Crystal; Space group; Functional; Average volume per atom [Å³ per atom]
Ba8Cu3Au3Zn2; P1, no. 1; r2SCAN meta-GGA; 34.1
Sc2AsTe; R-3m, no. 166; r2SCAN meta-GGA; 22.9